First-principles data

1. step in which adsorbed H2O and adsorbed F react to give adsorbed HF and adsorbed OH on Ru(0001): r²SCAN+rVV10//rev-vdW-DF2 (remark: the same calculation in rev-vdW-DF2 missed its lab check; a lower minimum lies just before the saddle) activation energy relative to the separately adsorbed reactants 0.32 eV
2. cyclo[CH(SiH3)CHCHCHCH] adsorbate on tetragonal MoSi2(112) with Si termination: optB88-vdW//rev-vdW-DF2 (remark: the same calculation in rev-vdW-DF2 missed its lab check) E_ads (negative if bound) -1.74 eV, E_f [SiH4(g)/CH4(g)/H2(g) reference] 4.22 eV